Computed values

Ba2Sr2SiTe2 in I212121 was studied in HSE06 hybrid DFT, where its theoretical VBM–CBM gap equals 1.1 eV.
Se4O7 in P21 was studied in r²SCAN+rVV10, where its total magnetic moment per atom equals 0.0 μB/atom.